DFT results

r²SCAN gives NaLiZnSe₂ (space group P3m1, no. 156) a mean lattice thermal conductivity at 300 K of 2.768 W/(m K), a lattice thermal conductivity across the c axis at 300 K of 3.465 W/(m K), a lattice thermal conductivity along the c axis at 300 K of 1.373 W/(m K) and a mean lattice thermal conductivity at 300 K with a single isotope of each element of 2.820 W/(m K).

WC gives Ba₃Mg₂ (space group P3̄m1, no. 164) a volume of 43.4 Å³ per atom.

HSE06+D3(BJ) predicts that MgTl₂O₂ (space group R3̄m, no. 166) has a computed band gap of 1.20 eV.

SG4 gives AuCu₅ (space group P4/mmm, no. 123) a density of states within about 0.2 eV of the Fermi level of 0.277 states/eV per atom.

DSH predicts that Cs2AlF5 (space group P4/mmm) has a computed band gap of 11.76 eV.

PBEsol+SOC predicts that Pd₇Zn (space group Fm3̄m, no. 225) has a computed band gap of 0.00 eV.

r²SCAN gives Sr3CoO6 (space group C2/m) (remark: without LO-TO splitting) a highest zone-center phonon of 682 cm⁻¹.

HISS+SOC gives In2NAs (space group P3m1) a computed band gap of 0.00 eV.

N12-SX predicts that BaMgSe₂ (space group P4/mmm, no. 123) has a computed band gap of 1.16 eV.

r2SCAN+D3(BJ) predicts that ordered As₂Se₁.₅Te₁.₅ (space group Cm, no. 8) (-3% biaxial (100) strain at constant perpendicular cell length) has a mean distance to the nearest neighbour of 2.680 Å, a shortest distance from Se to its first shell of neighbours of 2.524 Å and a longest distance from Se to its first shell of neighbours of 2.874 Å.

r2SCAN+D4 predicts that Cu2C4N2H4IBr (space group P1) (remark: doubtful: it includes the strain energy of another functional's geometry) has an energy of mixing from CuC2NH2Br and CuC2NH2I in the P-1 structure of 3.245 meV/atom.

HSE06 predicts that BeZn₄S₅ (space group I4̄m2, no. 119) has a computed band gap of 3.77 eV.